derived from HSE06, and from the study of doping limits (r2SCAN, against HSE06's band edges) predicts that CsGe [No. 218] has an energy span from the hole-doping limit to the electron-doping limit of 1.82 eV.